First-principles data

Compound & Space group & Functional & Remark & Energy of mixing ΔE$_{mix}$ (reference states: Fe$_2$O$_3$ and Ga$_2$O$_3$, both in space group R$\bar{3}$c) [meV per atom] \\
\hline
rhombohedral Ga$_3$FeO$_6$ & R3 & SCAN & doubtful: it includes the strain energy of another functional's geometry & -71.82 \\
polar corundum GaFeO$_3$ & - & PBE+U & not the ground state; doubtful: it includes the strain energy of another functional's geometry & -242.7 \\